DFT results

We ran GGA-PBEsol on GeSi2 (space group C2/m) (-3% biaxial strain in the (001) plane) and found that its energy relative to the unstrained cell is 21.66 meV/atom and its mean in-plane stress, positive in tension is -5.672 GPa.
When TiO2-II ((100) biaxial strain, ε = -2%) is calculated with rigid-ion Morse (force field), the energy relative to the unstrained cell is 11.29 meV/atom and the mean in-plane stress, positive in tension is -8.937 GPa.
We ran PET-OMat-S (machine-learned potential) on Sn3Sb2 (space group Pn-3m, No. 224) ((001) biaxial strain, ε = +2%) and found that its energy relative to the unstrained cell is 1.935 meV/atom and its mean in-plane stress, positive in tension is 0.303 GPa.
We ran MACE-MPA-0 (machine-learned potential) on TaNb2N3 (space group Amm2) (-1% uniaxial strain along [100]) and found that its energy relative to the unstrained cell is 1.486 meV/atom and its uniaxial stress, positive in tension is -4.356 GPa.
We ran GGA-PBEsol on ScPb2NbO6 (space group Pmm2) (+1.6% uniaxial strain along [010]) and found that its energy relative to the unstrained cell is 1.764 meV/atom and its uniaxial stress, positive in tension is 2.748 GPa.
When AgCuTa2O6 (space group R32) (+0.5% uniaxial strain along [0001]) is calculated with PET-OMat-S (machine-learned potential), the energy relative to the unstrained cell is 0.150 meV/atom and the uniaxial stress, positive in tension is 0.804 GPa.
When CoPtNi2Al4 (space group I4/mmm) (-1.5% biaxial strain in the (001) plane, other dimensions held) is calculated with SevenNet-l3i5 (machine-learned potential), the energy relative to the unstrained cell is 6.030 meV/atom and the mean in-plane stress, positive in tension is -5.195 GPa.
When ordered Mg0.25Zn0.75O (space group Pmm2, No. 25) (under uniaxial strain of +0.8% in the [100] direction) is calculated with r²SCAN, the energy relative to the unstrained cell is 0.245 meV/atom and the uniaxial stress, positive in tension is 0.902 GPa.
When ordered Ta0.25Nb0.75N (space group P-6m2, No. 187) (under uniaxial strain of -0.75% in the [0001] direction) is calculated with PET-OMAD-S (machine-learned potential), the energy relative to the unstrained cell is 1.232 meV/atom and the uniaxial stress, positive in tension is -4.830 GPa.
We ran MACE-MPA-0 (machine-learned potential) on HfMoN2 (space group P-3m1) (-2% biaxial strain in the (10-10) plane) and found that its energy relative to the unstrained cell is 13.37 meV/atom and its mean in-plane stress, positive in tension is -9.477 GPa.
We ran PET-OMat-S (machine-learned potential) on a 2D sheet of ordered W0.5Mo0.5S2 (uniaxial ΔL/L_0 = +1.5% along the in-plane direction orthogonal to a shortest lattice vector) and found that its energy relative to the unstrained cell is 2.338 meV/atom and its uniaxial stress, positive in tension is 1.722 N/m.
We ran SevenNet-0 (machine-learned potential) on FePtNi6 (space group P4/mmm, No. 123) (under uniaxial strain of -1.5% in the [001] direction) and found that its energy relative to the unstrained cell is 0.563 meV/atom and its uniaxial stress, positive in tension is -0.987 GPa.
When MgZn6O7 (space group R3m) (+2% biaxial strain in the (0001) plane) is calculated with SevenNet-0+D3(BJ) (machine-learned potential), the energy relative to the unstrained cell is 6.844 meV/atom and the mean in-plane stress, positive in tension is 4.473 GPa.
We ran PET-OMAD-S (machine-learned potential) on GeSi3 (space group P2/m) (+1% uniaxial strain along [100]) and found that its energy relative to the unstrained cell is 1.040 meV/atom and its uniaxial stress, positive in tension is 1.624 GPa.
We ran MACE-MPA-0 (machine-learned potential) on ordered GaP0.5As0.5 (space group P-4m2, No. 115) ((100) biaxial strain, ε = -0.5%) and found that its energy relative to the unstrained cell is 0.507 meV/atom and its mean in-plane stress, positive in tension is -0.732 GPa.
We ran r²SCAN on ordered HfSn0.5Si0.5O4 (space group I-4m2, No. 119) (under uniaxial strain of -2.4% in the [110] direction) and found that its energy relative to the unstrained cell is 2.895 meV/atom and its uniaxial stress, positive in tension is -3.164 GPa.
When Ca3WO6 (space group R-3, No. 148) ((0001) biaxial strain, ε = +2%) is calculated with CHGNet 0.3.0 (machine-learned potential), the energy relative to the unstrained cell is 4.466 meV/atom and the mean in-plane stress, positive in tension is 2.499 GPa.
We ran non-SCC DFTB (tight binding) on beta-cristobalite SiO2 (space group I-42d) (+1.5% biaxial strain in the (001) plane) and found that its energy relative to the unstrained cell is 0.780 meV/atom and its mean in-plane stress, positive in tension is 0.596 GPa.
When CuPt-ordered In0.5Ga0.5Sb (space group R3m, No. 160) ((0001) biaxial strain, ε = -0.8%) is calculated with PBE+D3(BJ), the energy relative to the unstrained cell is 1.232 meV/atom and the mean in-plane stress, positive in tension is -0.754 GPa.
When Si3GeN4SeO (space group P1, No. 1) ((100) biaxial strain, ε = -1.5%) is calculated with r²SCAN, the energy relative to the unstrained cell is 6.759 meV/atom and the mean in-plane stress, positive in tension is -5.565 GPa.
We ran MACE-MPA-0 (machine-learned potential) on PdPtNi2O4 (space group C2/m) (+2.4% biaxial strain in the (100) plane, other dimensions held) and found that its energy relative to the unstrained cell is 8.926 meV/atom and its mean in-plane stress, positive in tension is 5.116 GPa.
We ran MACE-MPA-0 (machine-learned potential) on Ni3Au (space group Imm2, No. 44) ((010) plane strained biaxially by +1.5%, remaining dimensions unchanged) and found that its energy relative to the unstrained cell is 6.831 meV/atom and its mean in-plane stress, positive in tension is 5.439 GPa.
When ordered Sn0.0625Ge0.0625Si0.875 (space group P-42m, No. 111) ((001) plane strained biaxially by +1.6%, remaining dimensions unchanged) is calculated with PET-OMat-S (machine-learned potential), the energy relative to the unstrained cell is 6.171 meV/atom and the mean in-plane stress, positive in tension is 2.802 GPa.
We ran PET-MAD-S 1.6 (machine-learned potential) on CoZr3Ni2Si3 (space group P3m1, No. 156) ((0001) plane strained biaxially by -3%, remaining dimensions unchanged) and found that its energy relative to the unstrained cell is 30.74 meV/atom and its mean in-plane stress, positive in tension is -10.47 GPa.
When MgCd5S3Te3 (space group Pm, No. 6) ((001) biaxial strain, ε = +1.2%) is calculated with PET-OMat-S (machine-learned potential), the energy relative to the unstrained cell is 2.157 meV/atom and the mean in-plane stress, positive in tension is 0.916 GPa.
When ZrSi2O6 (space group C222, No. 21) (under uniaxial strain of +1% in the [100] direction) is calculated with GGA-PBE, the energy relative to the unstrained cell is 0.480 meV/atom and the uniaxial stress, positive in tension is 0.979 GPa.
We ran GFN1-xTB (tight binding) on ordered In0.5Ga0.5P (space group Pmn2_1, No. 31) (+3% shear, axes [001] and [100]) and found that its energy relative to the unstrained cell is 1.814 meV/atom and its shear stress is 0.798 GPa.
We ran MACE-MPA-0 (machine-learned potential) on MoFeB8 (space group C2/m, No. 12) (under uniaxial strain of -1.5% in the [010] direction) and found that its energy relative to the unstrained cell is 2.230 meV/atom and its uniaxial stress, positive in tension is -5.991 GPa.
When rhombohedral BaTiO3 ((0001) biaxial strain, ε = -1.2%) is calculated with rigid-ion Morse (force field) (remark: doubtful), the energy relative to the unstrained cell is 4.535 meV/atom and the mean in-plane stress, positive in tension is -4.818 GPa.
We ran GGA-PBE on ordered Hf0.5Ti0.5O2 (space group I-4m2, No. 119) ((001) biaxial strain, ε = -2.4%) and found that its energy relative to the unstrained cell is 12.52 meV/atom and its mean in-plane stress, positive in tension is -6.493 GPa.
We ran PET-OMat-S (machine-learned potential) on MnCoNi2 (space group Pmmm, No. 47) (under uniaxial strain of -2.4% in the [100] direction) and found that its energy relative to the unstrained cell is 3.493 meV/atom and its uniaxial stress, positive in tension is -3.843 GPa.
When GaScAl2O6 (space group R3, No. 146) ((11-20) biaxial strain, ε = +0.8%) is calculated with GGA-PBE, the energy relative to the unstrained cell is 1.213 meV/atom and the mean in-plane stress, positive in tension is 2.724 GPa.